Computed values

Within PBEsol+DMFT, Al₆Au₃Co (P3m1) is found to have a highest long-lived on-site d-electron moment in the paramagnetic (PM) phase of 0.074 μ_B and a largest unscreened (instantaneous) d-shell local moment of 1.300 μ_B.
Within DFT (r2SCAN), the V_Sr× defect (site 1 of 2) in Al₂TiSr₃O₉ (P3̄m1) (45 atoms/cell) is found to have a density of states within about 0.4 eV of the Fermi energy of 0.664 states/eV per atom.
Within HSE06+D3(BJ), As substituting for Se in SbSeCl (P63mc) (1 in 18) is found to have a calculated width of the largest electronic gap close to EF of 0.949 eV, a total magnetic moment per cell of 1 μ_B and a maximum local spin moment of 0.095 μ_B.
Ga₂PdSr(112̄0) surface (R3̄m) (film thickness 10.8 Å) was studied in DFT (PBEsol), where its E_surf equals 0.99 J/m².
Within r2SCAN+rVV10, GaNiV(110) surface (I4mm) (film thickness 7.5 Å) is found to have an E_surf of 2.22 J/m².
Within DFT (PBEsol), Cd₃PbS₄(010) surface (Cm) (film thickness 10.5 Å) is found to have an ionization potential of 5.39 eV.
Within PBEsol+DMFT, the Ga_Al defect (site 2 of 3) in Al₅Co (P3̄m1) (on 1 of 20 sublattice sites) is found to have a highest long-lived on-site d-electron moment in the paramagnetic (PM) phase of 0.332 μ_B and a largest unscreened (instantaneous) d-shell local moment of 1.383 μ_B.
Within DFT (PBEsol), the (11-20) surface of GaAlSe3 (R3c) (6.4 Å film) (remark: doubtful: the cells may differ in a second way, such as a distortion that only some of them made, so their differences needn't come from the stated change) is found to have an electron affinity χ of 4.83 eV.
Within DFT (r2SCAN), the Ga_Ge defect (site 5 of 5) in germanium carbide (P3m1) (on 1 of 15 sublattice sites) (remark: doubtful) is found to have an average bond length at the dopant site (4 nearest neighbors) of 2.022 Å.
A sheet of VSn2Se6 (R-3) (1 layer) was studied in r2SCAN+D3(BJ) (remark: not the ground state; doubtful), where its formation energy equals -0.40 eV atom⁻¹.
Within hybrid DFT (HSE06), Pt₂Mo(100) surface (Immm) (film thickness 9.6 Å) is found to have a density of states within about 0.2 eV of the Fermi energy of 0.404 states/eV per atom.
The Pd_In× defect in InPd₅Ge (P4/mmm) (supercell size: 28 atoms, reference: pure elements) was studied in hybrid DFT (HSE06) (remark: doubtful: it includes the strain energy of another functional's geometry), where its ΔEf equals 2.41 eV.
Co3NiAg2Al6 (I4mm) was studied in DFT (PBEsol), where its density of states within about 0.4 eV of the Fermi energy equals 0.463 states/eV per atom, its spin polarization near the Fermi level equals 6.17 %, its modulus of rigidity (Hill average) equals 63.69 GPa, its aggregate Young's modulus Y (VRH) equals 167.1 GPa, its highest zone-center phonon frequency of the computed cell equals 369.3 cm^-1 and its maximum local spin moment equals 0.387 μ_B.
Within vdW-DF2, RhFeTi₄(110) surface (P4/mmm) (film thickness 8.5 Å) is found to have a calculated electronic band gap of 0.00 eV.
GaZn₂PN₄(100) surface (I4̄) (film thickness 6.7 Å) was studied in vdW-DF2 (remark: doubtful: it includes the strain energy of another functional's geometry), where its E_surf equals 2.67 J/m².
AlY₄Se₂ (Cmcm) was studied in HISS, where its calculated electronic band gap equals 0.00 eV.